We ran MACE-MPA-0 (machine-learned potential) on tetragonal Ag3RhHf2 in P4mm and found that its enthalpy of formation is -0.3 eV atom⁻¹.

We ran mBEEF on tetragonal InPd2Au in I4/mmm and found that its enthalpy of formation is -0.5 eV atom⁻¹.

We ran RPA@r²SCAN on CsBrCl2 in R-3m and found that its enthalpy of formation is -1.3 eV atom⁻¹.

We ran PET-MAD-S 1.6 (machine-learned potential) on rhombohedral ordered Mg0.8Cd0.2Se in R3m and found that its enthalpy of formation is -1.3 eV atom⁻¹.